DFT results

| formula | symmetry | system | theory | remark | result |
|---|---|---|---|---|---|
| La3Ru2Pb3 | C2/m | - | PBEsol+DMFT | - | max. long-lived d moment (PM state) 0.087 Bohr magnetons; largest instantaneous d-electron local moment 1.486 Bohr magnetons; quasiparticle mass enhancement 1/Z 1.071 |
| Fe2AlB2 MAB phase | - | +3.6% [100] uniaxial strain, lateral dimensions fixed | PBEsol+DMFT | - | max. long-lived d moment (PM state) 0.760 Bohr magnetons; largest instantaneous d-electron local moment 1.817 Bohr magnetons; quasiparticle mass enhancement 1/Z 2.273 |
| Zr2Co2Li | Immm | - | PBEsol+DMFT | - | max. long-lived d moment (PM state) 0.125 Bohr magnetons; largest instantaneous d-electron local moment 1.430 Bohr magnetons; quasiparticle mass enhancement 1/Z 1.189 |
| CdLa2MnO6 | R-3 | - | PBEsol+DMFT | - | max. long-lived d moment (PM state) 2.960 Bohr magnetons; largest instantaneous d-electron local moment 3.163 Bohr magnetons |
| Ti2WMoCo8 | P3m1 | - | PBEsol+DMFT | - | max. long-lived d moment (PM state) 0.331 Bohr magnetons; largest instantaneous d-electron local moment 1.781 Bohr magnetons; quasiparticle mass enhancement 1/Z 1.426 |
| Ir3Co4Rh | P4mm | 4.5 GPa | PBEsol+DMFT | - | max. long-lived d moment (PM state) 1.220 Bohr magnetons; largest instantaneous d-electron local moment 1.733 Bohr magnetons; quasiparticle mass enhancement 1/Z 2.419 |
| Ag2VGaO4 | C2/m | - | PBEsol+DMFT | - | max. long-lived d moment (PM state) 1.864 Bohr magnetons; largest instantaneous d-electron local moment 2.128 Bohr magnetons |
| Mg2Sc3MnS8 | R-3m | at 3 GPa | PBEsol+DMFT | - | max. long-lived d moment (PM state) 3.762 Bohr magnetons; largest instantaneous d-electron local moment 3.909 Bohr magnetons |
| Ti3S4Te2 | P3m1 | - | PBEsol+DMFT | - | max. long-lived d moment (PM state) 0.092 Bohr magnetons; largest instantaneous d-electron local moment 1.518 Bohr magnetons; quasiparticle mass enhancement 1/Z 1.093 |
| Mo2RuNiSi2 | F-43m | - | PBEsol+DMFT | - | max. long-lived d moment (PM state) 0.727 Bohr magnetons; largest instantaneous d-electron local moment 1.919 Bohr magnetons; quasiparticle mass enhancement 1/Z 1.255 |
| B2 iron monoaluminide | - | +4.5% shear deformation between [001] and [110] | PBEsol+DMFT | - | max. long-lived d moment (PM state) 0.589 Bohr magnetons; largest instantaneous d-electron local moment 1.728 Bohr magnetons; quasiparticle mass enhancement 1/Z 1.730 |
| K2TaRuO6 | Fm-3m | - | PBEsol+DMFT | not the ground state | max. long-lived d moment (PM state) 2.232 Bohr magnetons; largest instantaneous d-electron local moment 2.580 Bohr magnetons |
| Sc4RhCo2Hg | R-3m | +1.2% (0001) biaxial strain | PBEsol+DMFT | - | max. long-lived d moment (PM state) 0.417 Bohr magnetons; largest instantaneous d-electron local moment 1.480 Bohr magnetons; quasiparticle mass enhancement 1/Z 1.475 |
| SrCu2NiF8 | P2/m | - | PBEsol+DMFT | not the ground state | max. long-lived d moment (PM state) 1.921 Bohr magnetons; largest instantaneous d-electron local moment 1.941 Bohr magnetons |
| nickel disulfide (NiS2) | R-3m | - | PBEsol+DMFT | - | max. long-lived d moment (PM state) 0.104 Bohr magnetons; largest instantaneous d-electron local moment 1.121 Bohr magnetons; quasiparticle mass enhancement 1/Z 1.158 |
| WTi5ZrN7 | R3m | - | PBEsol+DMFT | - | max. long-lived d moment (PM state) 0.095 Bohr magnetons; largest instantaneous d-electron local moment 1.425 Bohr magnetons; quasiparticle mass enhancement 1/Z 1.126 |
| CuZn2P2O8 | P-1 | -2.4% (100) biaxial strain | PBEsol+DMFT | - | max. long-lived d moment (PM state) 0.874 Bohr magnetons; largest instantaneous d-electron local moment 0.943 Bohr magnetons |
| MnPtS2 | R-3m | - | PBEsol+DMFT | - | max. long-lived d moment (PM state) 1.737 Bohr magnetons; largest instantaneous d-electron local moment 2.372 Bohr magnetons |
| Mn4Co8SnPb3 | Pm-3m | -1.6% uniaxial strain along [001] | PBEsol+DMFT | - | max. long-lived d moment (PM state) 3.616 Bohr magnetons; largest instantaneous d-electron local moment 3.751 Bohr magnetons |
| KRuO3 | P21/m | - | PBEsol+DMFT | - | max. long-lived d moment (PM state) 0.762 Bohr magnetons; largest instantaneous d-electron local moment 1.736 Bohr magnetons; quasiparticle mass enhancement 1/Z 2.033 |
| Rh3Cu2Ag2 | I4/mmm | - | PBEsol+DMFT | - | max. long-lived d moment (PM state) 0.298 Bohr magnetons; largest instantaneous d-electron local moment 1.272 Bohr magnetons; quasiparticle mass enhancement 1/Z 1.295 |
| Ca3Fe2O5Br2 | I4/mmm | lattice parameters set to Ca3Fe2O5Cl2 values | PBEsol+DMFT | - | max. long-lived d moment (PM state) 4.586 Bohr magnetons; largest instantaneous d-electron local moment 4.623 Bohr magnetons |
| Hf3Cr2C2N3 | R3m | - | PBEsol+DMFT | - | max. long-lived d moment (PM state) 2.517 Bohr magnetons; largest instantaneous d-electron local moment 2.833 Bohr magnetons |
| Fe4Co8Ga3Si | Pm-3m | - | PBEsol+DMFT | - | max. long-lived d moment (PM state) 2.633 Bohr magnetons; largest instantaneous d-electron local moment 2.822 Bohr magnetons |
| VCrIr6 | P4/mmm | - | PBEsol+DMFT | - | max. long-lived d moment (PM state) 1.344 Bohr magnetons; largest instantaneous d-electron local moment 2.397 Bohr magnetons; quasiparticle mass enhancement 1/Z 1.769 |
| PdTaF6 | Fm-3m | 6 GPa | PBEsol+DMFT | - | max. long-lived d moment (PM state) 0.960 Bohr magnetons; largest instantaneous d-electron local moment 1.008 Bohr magnetons |
| FeNb2S6 | Cm | Cm order with 56% unlike pairs | PBEsol+DMFT | - | max. long-lived d moment (PM state) 0.461 Bohr magnetons; largest instantaneous d-electron local moment 1.760 Bohr magnetons; quasiparticle mass enhancement 1/Z 1.521 |
| Ni3AuAl2 | P6/mmm | - | PBEsol+DMFT | - | max. long-lived d moment (PM state) 0.093 Bohr magnetons; largest instantaneous d-electron local moment 0.982 Bohr magnetons; quasiparticle mass enhancement 1/Z 1.288 |
| Rb4CuAu3O8 | Cm | 1 GPa | PBEsol+DMFT | - | max. long-lived d moment (PM state) 0.034 Bohr magnetons; largest instantaneous d-electron local moment 0.827 Bohr magnetons |
| LaNiO3 | Imma | -1.5% (001) biaxial strain | PBEsol+DMFT | - | max. long-lived d moment (PM state) 0.530 Bohr magnetons; largest instantaneous d-electron local moment 1.338 Bohr magnetons; quasiparticle mass enhancement 1/Z 2.582 |
| Hf2Mn3Fe | R-3m | +1.5% (10-10) biaxial strain | PBEsol+DMFT | - | max. long-lived d moment (PM state) 0.875 Bohr magnetons; largest instantaneous d-electron local moment 2.206 Bohr magnetons; quasiparticle mass enhancement 1/Z 1.876 |
| HfFeAl5 | P4/mmm | -1.2% (110) biaxial strain | PBEsol+DMFT | - | max. long-lived d moment (PM state) 0.203 Bohr magnetons; largest instantaneous d-electron local moment 1.628 Bohr magnetons; quasiparticle mass enhancement 1/Z 1.178 |